Computed values

Compound, Symmetry, Case, Functional, Result
Ba1 N8 O1 Si6, "Cm, no. 8", "vanadium on the Si site (next to 3 N and 1 O), sublattice concentration 1/12", r2SCAN+rVV10, net spin moment of the cell 1 μB; largest spin moment on one atom 0.955 μB
hcp Rh, "P63/mmc, no. 194", -, PBE, density of states within about 0.2 eV of the Fermi level 1.629 states/eV per atom